DFT results

Within PET-OMAD-S (machine-learned potential), the (11-20) surface of TaNbN2 [No. 187] (5.9 Å thick) is found to have a specific surface energy of 2.90 J/m^2. The (110) surface of half-Heusler ZrPdSn (4.5 Å thick) was studied in MACE-MPA-0+D3(BJ) (machine-learned potential), where its specific surface energy equals 1.83 J/m^2. The (11-20) surface of Cu2InAlO4 [No. 166] (4.6 Å thick) was studied in PBEsol, where its specific surface energy equals 1.06 J/m^2. Within PBEsol, the (110) surface of cubic K3Sb [No. 225] (5.9 Å thick) is found to have a specific surface energy of 0.22 J/m^2. Within PBE, the (11-20) surface of BaCd2P2 [No. 164] (4.5 Å thick) is found to have a specific surface energy of 0.53 J/m^2. The (100) surface of ZrTiSi2 [No. 31] (5.6 Å thick) was studied in LDA (remark: doubtful: it includes the strain energy of another functional's geometry), where its specific surface energy equals 2.16 J/m^2. The (11-20) surface of 9R-ZnS (7.6 Å thick) was studied in PET-MAD-S 1.6 (machine-learned potential), where its specific surface energy equals 0.51 J/m^2. Within CHGNet 0.3.0 (machine-learned potential), the (100) surface of Zr2N [No. 136] (8.1 Å thick) is found to have a specific surface energy of 1.22 J/m^2. Within LDA, the (11-20) surface of NiAs-type CrSb [No. 194] (7.9 Å thick) (remark: doubtful: it includes the strain energy of another functional's geometry) is found to have a specific surface energy of 1.37 J/m^2. The (110) surface of MoCrAl [No. 107] (6.5 Å thick) was studied in PBE (remark: doubtful: it includes the strain energy of another functional's geometry), where its specific surface energy equals 2.14 J/m^2. Within PBE, the (11-20) surface of AuCrS2 [R-3m] (7.1 Å film) is found to have a specific surface energy of 0.61 J/m^2. Within PBE, the (0001) surface of corundum-type In2O3 [R-3c] (14.5 Å film) (remark: doubtful: it includes the strain energy of another functional's geometry) is found to have a specific surface energy of 1.12 J/m^2.